Calculated properties

With r²SCAN, we obtain for Rb$_{2}$U$_{2}$O$_{7}$ [P2$_{1}$/c] a first-neighbor distance r(U–O) of 1.86 Å and a first-neighbor distance r(Rb–O) of 2.79 Å.

Calculations on Ga$_{2}$SiTe [I$\bar{4}$2d] with HSE yield an electronic contribution to the dielectric constant of 11.4, an optical index n of 3.37, an optical anisotropy Δn of 0.031, a R (below E$_{g}$) of 0.295 and an electronic dipole polarizability of 18.9 Å³ per formula unit.